gaseous Ta(SiH3)F4, name: tetrafluoro(silyl)tantalum
functional: binary-encounter-Bethe (BEB) theory on G0W0 levels//ωB97X-D3(BJ)
remark: not checked against measurements
peak total electron-impact ionization cross section: 12.8 Å²
electron energy at the peak of the ionization cross section: 91 eV

gaseous HCO, name: formyl radical
functional: binary-encounter-Bethe (BEB) theory on G0W0 levels//ωB97X-D3(BJ)
remark: this method missed its lab check
peak total electron-impact ionization cross section: 3.59 Å²

gaseous SeO(OH)2, name: dihydroxooxoselenium
functional: binary-encounter-Bethe (BEB) theory on G0W0 levels//ωB97X-D3(BJ)
remark: this method missed its lab check
peak total electron-impact ionization cross section: 8.91 Å²

gaseous CoCl(tmeda), name: chloro(tetramethylethylenediamine)cobalt
functional: binary-encounter-Bethe (BEB) theory on G0W0 levels//ωB97X-D3(BJ)
remark: not checked against measurements
peak total electron-impact ionization cross section: 31.3 Å²
electron energy at the peak of the ionization cross section: 79 eV

gaseous BH2(OMe), name: methoxyborane
functional: binary-encounter-Bethe (BEB) theory on Hartree-Fock orbitals with an ωB97M-V threshold
remark: this method missed its lab check
peak total electron-impact ionization cross section: 6.60 Å²

gaseous AlCl2(SH), name: dichloro(sulfanyl)aluminium
functional: binary-encounter-Bethe (BEB) theory on G0W0 levels//ωB97X-D3(BJ)
remark: this method missed its lab check
peak total electron-impact ionization cross section: 13.3 Å²

gaseous AlMe2(OH), name: hydroxodimethylaluminium
functional: binary-encounter-Bethe (BEB) theory on Hartree-Fock orbitals with an ωB97M-V threshold
remark: this method missed its lab check
peak total electron-impact ionization cross section: 10.5 Å²

gaseous AsO, name: arsenic monoxide
functional: binary-encounter-Bethe (BEB) theory on G0W0 levels//ωB97X-D3(BJ)
remark: this method missed its lab check
peak total electron-impact ionization cross section: 5.34 Å²

gaseous GeMe2(NMe2), name: (dimethylamido)dimethylgermanium
functional: binary-encounter-Bethe (BEB) theory on Hartree-Fock orbitals with an ωB97M-V threshold
remark: this method missed its lab check
peak total electron-impact ionization cross section: 17.3 Å²

gaseous BMe(OMe)2, name: dimethoxy(methyl)borane
functional: binary-encounter-Bethe (BEB) theory on G0W0 levels//ωB97X-D3(BJ)
remark: this method missed its lab check
peak total electron-impact ionization cross section: 14.3 Å²

gaseous ZnCl2(NH3), name: amminedichlorozinc
functional: binary-encounter-Bethe (BEB) theory on G0W0 levels//ωB97X-D3(BJ)
remark: this method missed its lab check
peak total electron-impact ionization cross section: 12.8 Å²

gaseous TeCl, name: tellurium monochloride
functional: binary-encounter-Bethe (BEB) theory on G0W0 levels//ωB97X-D3(BJ)
remark: this method missed its lab check
peak total electron-impact ionization cross section: 9.08 Å²

gaseous SeO2Br2, name: dibromodioxoselenium
functional: binary-encounter-Bethe (BEB) theory on G0W0 levels//ωB97X-D3(BJ)
remark: this method missed its lab check
peak total electron-impact ionization cross section: 13.8 Å²

gaseous Ti(NH2)(NMe2), name: amido(dimethylamido)titanium
functional: binary-encounter-Bethe (BEB) theory on G0W0 levels//ωB97X-D3(BJ)
remark: not checked against measurements; a structure keeps a stray imaginary mode
peak total electron-impact ionization cross section: 16.8 Å²
electron energy at the peak of the ionization cross section: 72 eV

gaseous MoCl3I, name: trichloroiodomolybdenum
functional: binary-encounter-Bethe (BEB) theory on G0W0 levels//ωB97X-D3(BJ)
remark: not checked against measurements
peak total electron-impact ionization cross section: 20.4 Å²
electron energy at the peak of the ionization cross section: 65 eV

gaseous GeF3Br, name: bromotrifluorogermane
functional: binary-encounter-Bethe (BEB) theory on Hartree-Fock orbitals with an ωB97M-V threshold
remark: this method missed its lab check
peak total electron-impact ionization cross section: 8.33 Å²